Calculated properties

Compound  Case  Theory  Mixing enthalpy ΔH_mix with respect to Mo₂SeS₃ and Mo₂Te₃Se in the same 2D structure [meV per atom]
Mo2Te2SeS  sheet  r²SCAN  4.747